First-principles data

Ba3AuH5 (P-6m2, hexagonal); r2SCAN; density: 5.60 g/cm³; cohesive energy: 2.96 eV/atom
CaLaCuSi2 (Cmcm, orthorhombic); r2SCAN; density: 4.41 g/cm³; energy above competing phases: 29 meV/atom; cohesive energy: 4.49 eV/atom; states at Fermi level: 0.53 per eV per atom
PbSnO4 (P2/c, monoclinic); r²SCAN+rVV10; density: 8.53 g/cm³; energy above competing phases: 13 meV/atom; cohesive energy: 4.47 eV/atom
Ho2NiPd2Sb2 (P-4m2, tetragonal); PBEsol; density: 10.36 g/cm³; states at Fermi level: 0.19 per eV per atom
Y3CNF2 (P21/m, monoclinic); r2SCAN; density: 5.33 g/cm³; energy above competing phases: 27 meV/atom; cohesive energy: 6.25 eV/atom
TiS3 (P21/m, monoclinic); r²SCAN+rVV10; density: 3.22 g/cm³; cohesive energy: 4.70 eV/atom [experiment: density = 3.25 g/cm³ (x-ray)]
YPd2In (Fm-3m, cubic); PBE; density: 8.79 g/cm³; energy above competing phases: -21 meV/atom; cohesive energy: 4.30 eV/atom; states at Fermi level: 0.52 per eV per atom
ScOsSi (P-62m, hexagonal); r2SCAN; density: 9.53 g/cm³; energy above competing phases: -101 meV/atom; cohesive energy: 6.46 eV/atom; states at Fermi level: 0.21 per eV per atom
Zr2PbP (R-3m); r²SCAN+rVV10; density: 8.02 g/cm³; cohesive energy: 5.59 eV/atom; states at Fermi level: 0.706 per eV per atom
W2As3 (C2/m, monoclinic); r2SCAN; density: 11.26 g/cm³; energy above competing phases: -40 meV/atom; cohesive energy: 5.01 eV/atom; states at Fermi level: 0.33 per eV per atom
BaCu2S2 (C2/m, monoclinic); r2SCAN; density: 5.15 g/cm³; energy above competing phases: 15 meV/atom; cohesive energy: 4.26 eV/atom
SiPoO4 (I41/amd, tetragonal); r2SCAN; density: 6.72 g/cm³; energy above competing phases: 31 meV/atom; cohesive energy: 5.06 eV/atom
zircon-type ScAsO4; r2SCAN; density: 4.41 g/cm³; energy above competing phases: -117 meV/atom; cohesive energy: 5.51 eV/atom
LiInO2 (I41/amd); r2SCAN; density: 5.86 g/cm³; energy above competing phases: -42 meV/atom; cohesive energy: 4.36 eV/atom
CsCo2O4 (I-4, tetragonal); r²SCAN+U; density: 3.81 g/cm³
Ra2YTaO6 (Fm-3m); r2SCAN; density: 8.73 g/cm³; energy above competing phases: -91 meV/atom; cohesive energy: 6.62 eV/atom
ZnBeF4 (Cmcm, orthorhombic); r2SCAN; density: 3.81 g/cm³; energy above competing phases: 34 meV/atom; cohesive energy: 4.48 eV/atom
PdZnP (Pnma, orthorhombic); r2SCAN; density: 7.40 g/cm³; energy above competing phases: 223 meV/atom; cohesive energy: 3.27 eV/atom; states at Fermi level: 0.37 per eV per atom
Sr2MgO2Cl2 (I4/mmm); r2SCAN; density: 3.99 g/cm³; energy above competing phases: 32 meV/atom; cohesive energy: 4.86 eV/atom
RaO (P63/mmc, hexagonal); r2SCAN; density: 8.86 g/cm³; cohesive energy: 4.68 eV/atom
CuXeI (P21/c, monoclinic); r²SCAN+D4; density: 4.79 g/cm³
K2C2 (Immm, orthorhombic); r²SCAN+rVV10; density: 1.65 g/cm³; cohesive energy: 4.17 eV/atom [experiment: K2C2 (I41/acd): density = 1.62 g/cm³ (X-ray)]
Na3YIBr5 (Fdd2, orthorhombic); r²SCAN+rVV10; density: 3.58 g/cm³; energy above competing phases: 15 meV/atom; cohesive energy: 3.51 eV/atom
NdRhIr2B2 (Cmmm, orthorhombic); r2SCAN; density: 13.27 g/cm³; energy above competing phases: 31 meV/atom; states at Fermi level: 0.36 per eV per atom